First-principles data

YAgP2Se6 (space group P-31c), no spin by DFT (r2SCAN) -> enthalpy of formation -0.68 eV per atom
Al4FeW (space group F222) by DFT (r2SCAN) -> enthalpy of formation -0.12 eV per atom
Pt6GdRbB2 (space group P6/mmm) by DFT (r2SCAN) -> enthalpy of formation -0.54 eV per atom
Rb3BiBr6 (space group P21/c) by r²SCAN+rVV10 -> enthalpy of formation -1.55 eV per atom
Ag2Cd (space group P-62m), no spin by DFT (r2SCAN) -> enthalpy of formation -0.03 eV per atom
Mo3Ni3SiP2 (space group P-62m) by DFT (r2SCAN) -> enthalpy of formation -0.55 eV per atom
CrNd2N3 (space group Immm) by DFT-PBE -> enthalpy of formation -1.03 eV per atom
LiF·2H2O (space group P4_2/m) by r²SCAN+rVV10 -> enthalpy of formation -1.57 eV per atom